Calculated properties

Nb-W compound NbW2 [P2_1/m]
functional: GGA-PBEsol
average volume per atom: 16.2 Å³/atom

Au3InSbBi [P2_1/m]
functional: PET-OMAD-S (machine-learned potential)
remark: doubtful: it relaxed to a cell whose proportions differ from the given one's by over 8%
average volume per atom: 22.1 Å³/atom

Cs2YbBr3Cl [Immm]
functional: HSE06 hybrid DFT
average volume per atom: 39.7 Å³/atom

rubidium potassium zinc germanide (RbKZnGe) [Amm2]
functional: vdW-DF2
average volume per atom: 36.0 Å³/atom

cesium hexachlororuthenate(IV) (Cs2RuCl6) [Fm-3m]
functional: r2SCAN meta-GGA
average volume per atom: 30.2 Å³/atom

indium gallium oxide (InGaO2) [R-3m]
functional: r2SCAN+D4
average volume per atom: 12.5 Å³/atom

Mn-Pd-Ni compound Mn2PdNi3 [P2/m]
functional: GGA-PBEsol
remark: doubtful: it relaxed to a cell whose proportions differ from the given one's by over 8%
average volume per atom: 11.9 Å³/atom

Mg2BN2Br [C2/c]
functional: DFT-LDA
average volume per atom: 14.8 Å³/atom